Calculated properties

* In_P defect close to the pseudomorphic In₀.₅Ga₀.₅As-on-InP(001) interface, depth 5.2 Å in InP from interface 1, 4 In nearest neighbours: TASK (remark: one site in one model; shallow levels aren't counted) thermodynamically stable charge state for EF at the In₀.₅Ga₀.₅As valence band maximum 1 e, stable defect charge state at EF = EC of In₀.₅Ga₀.₅As -1 e
* wurtzite aluminium nitride, palladium at the aluminum position, charge -1, spin 1, about Cs symmetry, nucleus: Pd with 4 N at 2.13 to 2.16 Å, part of the defect and with the most spin: PBEsol on HSE06 geometries (remark: transition-metal guests' couplings missed their lab check; the orbital term is left out, and may be large) isotropic ¹⁰⁵Pd hyperfine coupling a 30.7 MHz, dipolar ¹⁰⁵Pd hyperfine coupling constant T (A∥ = A_iso + 2T) -10.5 MHz